Calculated properties

formula & symmetry & case & method & result \\
\hline
Nb$_{3}$N (001) & #62 & 8.1 Å thick & r²SCAN & mean nearest-neighbor separation 2.106 Å; slab thickness between the outermost nuclei 6.752 Å; minimum interatomic distance 2.071 Å \\
D022 MoNi$_{3}$ (100) & - & 3.5 Å thick & r²SCAN & mean nearest-neighbor separation 2.402 Å; slab thickness between the outermost nuclei 1.789 Å; minimum interatomic distance 2.386 Å \\
Mg$_{6}$In$_{2}$Ga (10$\bar{1}$0) & #189 & 20.8 Å thick & r²SCAN & mean nearest-neighbor separation 2.893 Å; slab thickness between the outermost nuclei 19.06 Å; minimum interatomic distance 2.786 Å \\
InRhBr$_{6}$ & #5 & 2D sheet, N = 2 layers & HSE06+D3 & mean nearest-neighbor separation 2.506 Å; thickness between the outermost atoms 9.316 Å; mean layer spacing 6.397 Å \\
Zr2InAl & I-4m2 & (100) surface, 10.4 Å film & r²SCAN & mean nearest-neighbor separation 2.918 Å; slab thickness between the outermost nuclei 8.598 Å; minimum interatomic distance 2.843 Å \\
Cu$_{2}$ZnO$_{3}$ (100) & #59 & 7.8 Å thick & r²SCAN & mean nearest-neighbor separation 1.894 Å; slab thickness between the outermost nuclei 6.057 Å; minimum interatomic distance 1.837 Å \\
Y$_{5}$Pd$_{4}$In (101) & #123 & 6.9 Å thick & GGA-PBEsol & mean nearest-neighbor separation 2.833 Å; slab thickness between the outermost nuclei 6.108 Å; minimum interatomic distance 2.739 Å \\
FePt4Pd & P4/mmm & (101) surface, 10.6 Å film & GGA-PBEsol & mean nearest-neighbor separation 2.616 Å; slab thickness between the outermost nuclei 9.474 Å; minimum interatomic distance 2.549 Å \\
BaAu$_{2}$Sn (10$\bar{1}$0) & #166 & 8.2 Å thick & r²SCAN & mean nearest-neighbor separation 2.874 Å; slab thickness between the outermost nuclei 6.369 Å; minimum interatomic distance 2.646 Å \\
CaAg$_{2}$Ga (10$\bar{1}$0) & #166 & 3.9 Å thick & r²SCAN & mean nearest-neighbor separation 2.729 Å; slab thickness between the outermost nuclei 3.098 Å; minimum interatomic distance 2.512 Å \\
LaY$_{2}$Ni$_{4}$Zn$_{2}$ (010) & #12 & 4.1 Å thick & r²SCAN & mean nearest-neighbor separation 2.500 Å; slab thickness between the outermost nuclei 2.746 Å; minimum interatomic distance 2.410 Å \\
FeIn$_{2}$Se$_{4}$ (101) & #121 & 15.4 Å thick & r²SCAN & mean nearest-neighbor separation 2.474 Å; slab thickness between the outermost nuclei 14.49 Å; minimum interatomic distance 2.369 Å \\
V$_{8}$Al (110) & #139 & 6.3 Å thick & r²SCAN & mean nearest-neighbor separation 2.502 Å; slab thickness between the outermost nuclei 4.372 Å; minimum interatomic distance 2.478 Å \\
YbTl$_{3}$ & - & (111) slab, about 8 Å thick, with platinum in place of the outermost thallium & GGA-PBEsol & mean nearest-neighbor separation 2.819 Å; thickness between the outermost atoms 5.236 Å; substituent–host NN distance in the slab 2.635 Å \\
ScNi$_{4}$As$_{2}$ (001) & #136 & 3.7 Å thick & r²SCAN & mean nearest-neighbor separation 2.328 Å; slab thickness between the outermost nuclei 2.563 Å; minimum interatomic distance 2.284 Å \\
V$_{4}$Rh (001) & #12 & 15.7 Å thick & r²SCAN & mean nearest-neighbor separation 2.475 Å; slab thickness between the outermost nuclei 14.86 Å; minimum interatomic distance 2.384 Å \\
Au$_{2}$Ag (100) & #63 & 10.2 Å thick & r²SCAN & mean nearest-neighbor separation 2.856 Å; slab thickness between the outermost nuclei 8.267 Å; minimum interatomic distance 2.831 Å \\
ZrSnS4 & P21 & (100) surface, 18.7 Å film & r²SCAN & mean nearest-neighbor separation 2.470 Å; slab thickness between the outermost nuclei 18.39 Å; minimum interatomic distance 2.415 Å \\
CuInSn & P42/mmc & (101) surface, 10.9 Å film & r²SCAN & mean nearest-neighbor separation 2.712 Å; slab thickness between the outermost nuclei 9.340 Å; minimum interatomic distance 2.675 Å \\
TiPdSi (001) & #62 & 7.4 Å thick & r²SCAN & mean nearest-neighbor separation 2.478 Å; slab thickness between the outermost nuclei 5.853 Å; minimum interatomic distance 2.397 Å \\
Cu$_{7}$Al (11$\bar{2}$0) & #166 & 5.2 Å thick & r²SCAN & mean nearest-neighbor separation 2.440 Å; slab thickness between the outermost nuclei 4.214 Å; minimum interatomic distance 2.428 Å \\
SrTa$_{2}$O$_{6}$ (11$\bar{2}$0) & #162 & 5.3 Å thick & HSE & mean nearest-neighbor separation 1.936 Å; slab thickness between the outermost nuclei 4.333 Å; minimum interatomic distance 1.787 Å \\
TiPt2 & Immm & (010) surface, 7.5 Å film & r²SCAN & mean nearest-neighbor separation 2.612 Å; slab thickness between the outermost nuclei 5.569 Å; minimum interatomic distance 2.569 Å \\
BaRh$_{2}$GaAs (100) & #107 & 6.3 Å thick & r²SCAN & mean nearest-neighbor separation 2.600 Å; slab thickness between the outermost nuclei 4.911 Å; minimum interatomic distance 2.341 Å \\
ordered PbSe$_{0.4}$Te$_{0.6}$ (11$\bar{2}$0) & #166 & 6.7 Å thick & HSE & mean nearest-neighbor separation 2.894 Å; slab thickness between the outermost nuclei 4.774 Å; minimum interatomic distance 2.653 Å \\
vacancy-ordered double perovskite Rb$_{2}$PdBr$_{6}$ (110) & #225 & 14.6 Å thick & HSE & mean nearest-neighbor separation 2.725 Å; slab thickness between the outermost nuclei 14.57 Å; minimum interatomic distance 2.458 Å \\
TiPSe & - & (001) slab, ~12 Å thick, indexed on the ordered crystal's axes, outermost Se replaced by S & GGA-PBEsol & mean nearest-neighbor separation 2.476 Å; thickness between the outermost atoms 10.50 Å; substituent–host NN distance in the slab 2.551 Å \\
Hf$_{4}$NiSi (101) & #124 & 6.0 Å thick & r²SCAN & mean nearest-neighbor separation 2.624 Å; slab thickness between the outermost nuclei 4.603 Å; minimum interatomic distance 2.526 Å \\
orthorhombic perovskite ZnGeO$_{3}$ (001) & - & 7.5 Å thick & HSE & mean nearest-neighbor separation 1.890 Å; slab thickness between the outermost nuclei 6.665 Å; minimum interatomic distance 1.768 Å \\
YZr$_{2}$Zn (110) & #99 & 7.0 Å thick & r²SCAN & mean nearest-neighbor separation 2.904 Å; slab thickness between the outermost nuclei 5.078 Å; minimum interatomic distance 2.787 Å \\
Ti3MoCo2 & P4/mmm & (101) surface, 8.6 Å film & r²SCAN & mean nearest-neighbor separation 2.473 Å; slab thickness between the outermost nuclei 7.327 Å; minimum interatomic distance 2.341 Å \\
LiCdPSe$_{4}$ (100) & #82 & 9.3 Å thick & HSE & mean nearest-neighbor separation 2.297 Å; slab thickness between the outermost nuclei 9.075 Å; minimum interatomic distance 2.134 Å \\